Computed values

Q: What does r²SCAN give for CrN [I4/mmm, no. 139]?
A: The calculated density is 4.22 g/cc, the decomposition energy ΔE_d (compound minus competing phases) is 322 meV per atom, the cohesive energy of the solid is 4.68 eV/atom and the electronic DOS g(E_F) is 0.23 per eV per atom.
In experiments on CrN (cubic, Fm-3m), the density is 6.141 g/cm³ (X-ray density). In experiments on CrN (rock-salt, Fm-3m), the cohesive energy is 5.15 eV per atom.